Simulation summary

## amorphous SiO2 surface model (OH coverage = 4.1 nm⁻²), band of the O-H stretch of weakly hydrogen-bonded OH bonded to Si (one mode per cell) at the reacting site before the step O-H* + O-HfI3* → (O)2HfI2* + HI (earlier: HfI4 binds at O-H and loses I as HI), 1.5 nm² surface cell
rev-vdW-DF2 results
remark: one small patch, and a learned potential made the glass
average length of the bonds undergoing the stretching vibration: 0.982 Å